First-principles data

the reaction MoO2Br2* + H* → MoO2Br* + HBr* on Mo/Si-terminated tetragonal MoSi2(110); harmonic transition-state theory on r²SCAN+rVV10//rev-vdW-DF2 (remark: the same calculation in rev-vdW-DF2 missed its lab check on barriers; the saddle is mainly another motion than the bond's breaking); log₁₀(k1/s⁻¹), forward step, per site with θ = 1 for each adsorbed reactant, T = 200 °C -2.6; log₁₀(k1/s⁻¹), forward step, per site with θ = 1 for each adsorbed reactant, T = 300 °C 0.3; log₁₀(k1/s⁻¹), forward step, per site with θ = 1 for each adsorbed reactant, T = 400 °C 2.4; log10(k_rev/s⁻¹) at 300 °C, per site at unit coverages 11.8
the reaction CHCHCCH* + O* → CHCCHC* + OH* on Ir(100); harmonic transition-state theory on RPBE//rev-vdW-DF2; log₁₀(k1/s⁻¹), forward step, per site with θ = 1 for each adsorbed reactant, T = 200 °C 2.6; log₁₀(k1/s⁻¹), forward step, per site with θ = 1 for each adsorbed reactant, T = 300 °C 4.4; log₁₀(k1/s⁻¹), forward step, per site with θ = 1 for each adsorbed reactant, T = 400 °C 5.7; log10(k_rev/s⁻¹) at 300 °C, per site at unit coverages 5.5